DFT results

With r2SCAN+rVV10, we obtain for a free-standing (111) film of 5 cation layers cut from polar orthorhombic (Pca21) HfO2 (polar axis c, at +3% biaxial strain, bare) (remark: not checked against measurements) a polar displacement ratio u_mid/u_bulk (mid-film component along u_bulk) of 74 %, a magnitude of the lateral cation–anion polar displacement at the film's mid-thickness of 0.188 Å and an out-of-plane cation displacement relative to the anions at the slab centre (towards the positive face) of 0.050 Å.
Calculations on a freestanding (001)-oriented Hf₀.₅Zr₀.₅O₂ thin film 6 cation layers thick, cut from the ferroelectric orthorhombic Pca2_1 phase (c as the polar axis, Hf layers alternating with Zr layers, 26 Å² surface cell with 2 H₂O added to each side and 1 H⁺ removed from the positive side and placed on the negative side) with r2SCAN+rVV10 (remark: not checked against measurements) yield a polar displacement ratio u_mid/u_bulk (mid-film component along u_bulk) of 107 %, a magnitude of the lateral cation–anion polar displacement at the film's mid-thickness of 0.005 Å and an out-of-plane cation displacement relative to the anions at the slab centre (towards the positive face) of 0.311 Å.
With r2SCAN+rVV10, we obtain for a free-standing (101) film of 8 cation layers cut from polar orthorhombic (Pca21) ZrO2 (polar axis c, with 4 H2O taken up on each face and 1 × (H⁺ taken off on the positive face and H⁺ added on the negative face) per 37 Å² cell) (remark: not checked against measurements) a polar displacement ratio u_mid/u_bulk (mid-film component along u_bulk) of 102 %, a magnitude of the lateral cation–anion polar displacement at the film's mid-thickness of 0.198 Å and an out-of-plane cation displacement relative to the anions at the slab centre (towards the positive face) of 0.219 Å.